Crystal  System  Method  Result
gas-phase formation of MoClI3 and SiCl3I from MoI4 and SiCl4 via ligand exchange  -  ωB97X-D3(BJ)  Mo-Cl distance (new bond in the first product) 2.22 Å; Mo-Cl Mayer bond order (new bond in the first product) 1.13; Hirshfeld charge on the Mo in the first product 0.41 e; Si-I distance (new bond in the second product) 2.39 Å; Si-I Mayer bond order (new bond in the second product) 1.24; Hirshfeld charge on the Si in the second product 0.29 e
reactant complex (RC) of the protolysis Mo(CH3O)2Cl3(g) + CH3OH(g) → Mo(CH3O)3Cl2(g) + HCl(g)  doublet  ωB97X-D3(BJ)  Mo-Cl distance (bond that the reaction breaks) 2.43 Å; Mo-Cl Mayer bond order (bond that the reaction breaks) 0.86; H-O distance (bond that the reaction breaks) 0.97 Å; H-O Mayer bond order (bond that the reaction breaks) 0.91; Mo-O distance (bond that the reaction forms) 2.20 Å; Mo-O Mayer bond order (bond that the reaction forms) 0.37
the gas-phase ligand exchange MoOCl3 + Al(N(CH3)2)3 → MoO(N(CH3)2)Cl2 + Al(N(CH3)2)2Cl  -  ωB97X-D3(BJ)  Mo-Cl distance (reacting bond in the first reactant) 2.24 Å; Mo-Cl Mayer bond order (reacting bond in the first reactant) 1.09; Hirshfeld charge on the Mo in the first reactant 0.76 e; Al-N distance (reacting bond in the second reactant) 1.78 Å; Al-N Mayer bond order (reacting bond in the second reactant) 1.11; Hirshfeld charge on the Al in the second reactant 0.58 e
reactant complex of the gas-phase protolysis MoCp2Cl2 + HCOOH → Mo(HCOO)Cp2Cl + HCl  singlet  ωB97X-D3(BJ)  Mo-Cl distance (bond that the reaction breaks) 2.46 Å; Mo-Cl Mayer bond order (bond that the reaction breaks) 0.82; H-O distance (bond that the reaction breaks) 1.00 Å; H-O Mayer bond order (bond that the reaction breaks) 0.86; Mo-O distance (bond that the reaction forms) 4.04 Å; Mo-O Mayer bond order (bond that the reaction forms) 0.00